Calculated properties

FrNa₂LiCu₂P₂ in C2/m, No. 12 was studied in r2SCAN (remark: doubtful: the cell and its end members may not have kept one structure), where its mixing energy relative to FrNa₂Cu₃P₂ and FrNa₂Li₃P₂ in the R3̄m structure equals -19.11 meV atom⁻¹.